* BaAg4Ga2 (Cmmm), (111) surface: r2SCAN meta-GGA γ_surf 0.82 J m⁻²
* orthorhombic S3Zr2(1 0 0) (Fddd, no. 70): r2SCAN meta-GGA vacuum work function 3.96 eV
* tetragonal Ge3La2MgRh4 (P-4m2, no. 115): r2SCAN meta-GGA K0 127 GPa
* rhombohedral AlSbTeZn(11-20) (R3m, no. 160): DD-RSH-CAM, as a correction to r²SCAN+rVV10 DD-RSH-CAM ionization potential 5.36 eV, depth of the DD-RSH-CAM conduction band minimum below the vacuum level 3.06 eV